Simulation summary

Task: estimate the r2SCAN+rVV10 result for the RP-type layered perovskite Sr₅Ti₄O₁₃ ((001) film at -2% biaxial strain, space group Ccce, the ideal Ruddlesden-Popper cell's axes a ≤ b) (remark: this method missed its lab check; r2SCAN+rVV10 missed a lab check of how strain shifts anatase's soft mode).
Answer: soft-mode frequency along the a axis 137 cm^-1, soft-mode frequency along the b axis 137 cm^-1, soft-mode frequency ω_s in the c direction 178 cm^-1, Δε_soft/ε_ion along a 0.17, soft-mode dielectric strength normalised to the sum over all polar phonons (E ∥ b) 0.17 and soft-mode fraction of the ionic dielectric constant along c 0.76

Task: estimate the r²SCAN result for an extra Ga atom in borosilicate glass with four B to 15 Si (Fermi level at mid-gap) (remark: not checked against measurements; the glass is a bond-switching model).
Answer: thermodynamically stable charge state 1 e

Task: estimate the r2SCAN (VASP) result for interstitial H at the extrinsic stacking fault on (111) in Si (Fd-3m) (charge +1, relative to its lowest site in the bulk) (remark: not checked against measurements).
Answer: E_seg (0.0 Å from the fault midplane, coordinated by 2 Si) 0.036 eV, E_seg (1.6 Å from the fault midplane, coordinated by 2 Si) -0.002 eV, E_seg (3.1 Å from the fault midplane, coordinated by 2 Si) -0.055 eV, E_seg (4.6 Å from the fault midplane, coordinated by 2 Si) 0.004 eV and E_seg (14.1 Å from the fault midplane, coordinated by 2 Si) 0.009 eV

Q: What does RPBE on r2SCAN+rVV10 geometries give for a tetragonal P4mm BaTiO₃(001) ferroelectric capacitor with Au(001) electrodes under short-circuit boundary conditions (17 cation planes thick, ending in BaO, fcc Au strained to fit the film, abrupt single-domain model) (remark: the same calculation in r2SCAN+rVV10 missed its lab check; includes any change in the interface's bonding)?
A: The ferroelectric modulation of the electron barrier height (polarisation away from minus towards the electrode) is 0.48 eV.

Task: estimate the rev-vdW-DF2//r2SCAN+rVV10 result for MoO2Cl2 adsorbed on a free monolayer of MoS2, with one top S in 16 missing (coverage 0.72 per nm², reacted: split into MoOCl2 (on S) and O (on Mo), 1 Mo-O bond opened) (remark: not checked against measurements; other products may be lower).
Answer: reactive adsorption energy relative to the gas-phase molecule (negative = exothermic) -1.16 eV

Q: What does RPBE//rev-vdW-DF2 give for the hydrogen-transfer step NH₃* + Me-amd* → NH₂* + HMe-amd* over Ru(101̄1) (HMe-amd: N,N'-dimethylacetamidine, Me-amd: N,N'-dimethylacetamidinate) (remark: the barrier may be too low, as DFT didn't follow the whole path)?
A: The activation barrier with respect to the separately adsorbed reactants is 1.09 eV.

Q: What does r2SCAN+rVV10 give for the reaction Si-N + NH3 → Si-NH2 + H-N of one molecule with one Si-N bond in a-SiBCN containing 8 at.% H (Si₂₈B₂₄N₅₄C₈H₁₀ cell) (at one 1.67 Å bond picked as typical, with the attacked Si bonded to 3 N and 1 C, and the leaving N to 3 Si at angles of 124° and 140° to the bond, with the molecule beside it, before it reacts) (remark: the glass is a bond-switching model)?
A: The Bader charge on the attacked Si atom is 3.03 e, the net Bader charge on the departing N is -2.31 e, the Bader charge on the N atom of the molecule is -1.48 e and the QTAIM charge of the transferred H atom is 0.48 e.

Task: estimate the DD-RSH-CAM result for Cu on Y's site in orthorhombic YF3 (Pnma) (remark: this charge state isn't settled).
Answer: nearest-neighbour distance d_NN of Cu (neighbour: F), charge +4 1.83 Å, distance of the Cu atom from the lattice site, charge +4 0.87 Å, nearest-neighbour distance d_NN of Cu (neighbour: F), charge +1 1.80 Å, distance of the Cu atom from the lattice site, charge +1 0.65 Å, nearest-neighbour distance d_NN of Cu (neighbour: F), charge 0 1.81 Å and distance of the Cu atom from the lattice site, charge 0 0.63 Å

Task: estimate the HSE06 on r2SCAN geometries result for a Zn atom (neighbours O at 1.95, 2.01 and 2.04 Å; H at 1.59 Å; nearest metal Zn at 2.71 Å; 1.59 Å from the defect) at interstitial H (charge -1; as H on metal; nearest metals Zn at 1.6 Å, Zn at 2.0 Å, In at 2.7 Å, Ga at 2.8 Å and Zn at 3.1 Å) in InGaZnO₄ (amorphous, quench rate = 270 K/ps) (remark: such values missed their lab check; a learned potential made the glass; usually not the lowest form at this charge; includes a lasting rearrangement of the glass).
Answer: ⁶⁷Zn quadrupole coupling constant (C_Q) -22.6 MHz and EFG asymmetry parameter η 0.61

Task: estimate the transition-state theory on rev-vdW-DF2//r2SCAN+rVV10 result for the reaction SiH2(g) + CH3* → CH2(SiH3)* (insertion in a surface bond) at a surface C atom on 4H-SiC(0001̄) that is otherwise covered with H (a neighbouring C bears H, 0.98 nm² cell) (remark: not checked against measurements; a structure isn't fully relaxed).
Answer: log10 of the number of barrier crossings per second per free site from the gas at 1 Torr, 1100 °C 1.6, log10 of the number of barrier crossings per second per free site from the gas at 1 Torr, 1350 °C 1.8 and log10 of the number of barrier crossings per second per free site from the gas at 1 Torr, 1600 °C 2.0

Q: What does harmonic transition-state theory on r2SCAN+rVV10//rev-vdW-DF2 give for the reaction MoH(Cp)* → MoH* + (Cp)* on Si-terminated hexagonal MoSi2(10-11) (remark: the same calculation in rev-vdW-DF2 missed its lab check on barriers; the saddle has no imaginary mode on a rigid slab)?
A: The log10 k_fwd (s⁻¹) at 200 °C is -17.7, the log10 k_fwd (s⁻¹) at 300 °C is -12.3, the log10 k_fwd (s⁻¹) at 400 °C is -8.5 and the log10 of the site-normalized backward rate constant in s⁻¹ at unit coverages, 300 °C is 8.1.

Task: estimate the PBE0-D3(BJ) result for the gas-phase reaction TiCp2Cl2 + HF → TiCp2FCl + HCl (remark: not checked against measurements; the barrier from the reactants' complex may be much higher).
Answer: apparent enthalpy barrier of the single step at 298 K, relative to infinitely separated reactants 46.8 kJ mol⁻¹ and ΔS‡ (298 K, 1 bar), one step, relative to separated reactants -141 J/(mol K)

Task: estimate the ωB97M-V/SMD//B3LYP-D4 result for the reaction HF + SiH₂F(GeH₃) → SiHF₂(GeH₃) + H₂ in aqueous solution (undissociated molecules at 1 mol/L in pure water, no explicit solvent) (remark: checked against only a few measurements; the continuum hydrates HF too weakly).
Answer: Gibbs free energy of reaction at 25 °C -110.1 kJ mol⁻¹ and electronic energy of reaction -106.1 kJ mol⁻¹

Task: estimate the HSE06 result for NbPS (#71) (r2SCAN structure, axes a < b < c).
Answer: ballistic conductance per unit area across the (111) plane 0.304 ×10¹⁵ S/m²

Q: What does ωB97M-V//ωB97X-D3(BJ) give for the gas-phase ion-pair formation e⁻ + Co(allyl)(CO) → Co(CO)⁺ + allyl⁻ + e⁻ (remark: not checked against measurements; unsure, as CCSD(T) disagrees)?
A: The thermochemical threshold E_th(0 K) is 8.77 eV.

Q: What does transition-state theory on r2SCAN+rVV10 give for 3-hexyne adsorbed on clean C54-TiSi₂(001) (1.57 nm² cell, gas at 10 Pa) (remark: not checked against measurements; the adsorbed molecule has a nearly broken bond; the slab has a lower form)?
A: The log10 of the equilibrium fractional coverage by the intact molecule at 250 °C, ignoring reactions is 0.0.